Simulation summary

| compound | system | functional | remark | Bader charge of Al (ground state) [e] | Bader charge of Al (with the core hole, counting its charge) [e] |
|---|---|---|---|---|---|
| clean (0001)-oriented α-Al$_{2}$O$_{3}$ surface | surface Al atom (bonded to 3 O, and to I of the adsorbate; 0.5 Å above the adsorbate-free surface's top heavy atom) beside reacted HI (split into I (on Al) and H (on O)), at a coverage of 0.73/nm² | r2SCAN on r2SCAN+rVV10 geometries | other products may be lower | 2.43 | 2.59 |